Computed values

Within PBE, Ge2SiN4 (space group R3m) ((0001) in-plane biaxial strain of -1.5%) is found to have an out-of-plane strain normal to (0001) of 0.415 %.
In3NPAs (space group P3m1) ((0001) in-plane biaxial strain of +4.5%) was studied in PBE, where its out-of-plane strain normal to (0001) equals -2.656 %.
Within PBE, alpha-Si3N4 (space group P31c) ((0001) in-plane biaxial strain of -1%) is found to have an out-of-plane strain normal to (0001) of 0.567 %.
Mo2STe3 (space group P-3m1) (-0.75% biaxial strain in the (0001) plane) was studied in rev-vdW-DF2, where its out-of-plane strain normal to (0001) equals 0.332 %.
Within PBE, Sc3Ga2AlN6 (space group P3m1) (-1.5% biaxial strain in the (0001) plane) is found to have an out-of-plane strain normal to (0001) of 1.418 %.
Within PBEsol, AlY2InN4 (space group P3m1) ((0001) in-plane biaxial strain of -0.5%) is found to have an out-of-plane strain normal to (0001) of 0.668 %.
15R-SiC ((0001) in-plane biaxial strain of +0.5%) was studied in r2SCAN, where its out-of-plane strain normal to (0001) equals -0.086 %.
In3BiO6 (space group R3) ((0001) in-plane biaxial strain of +2%) was studied in PBEsol, where its out-of-plane strain normal to (0001) equals -2.279 %.
Within PBEsol, V2CSi (space group R-3m) ((0001) in-plane biaxial strain of +2.25%) is found to have an out-of-plane strain normal to (0001) of -1.825 %.
CuAgCl2 (space group P3m1) ((0001) in-plane biaxial strain of +1.2%) was studied in PBE, where its out-of-plane strain normal to (0001) equals -1.187 %.
ordered Mg0.5Zn0.5Te (space group P3m1) ((0001) in-plane biaxial strain of -1.6%) was studied in PBEsol, where its out-of-plane strain normal to (0001) equals 1.108 %.
AlGaNAs (space group P3m1) ((0001) in-plane biaxial strain of +2%) was studied in PBE, where its out-of-plane strain normal to (0001) equals -1.093 %.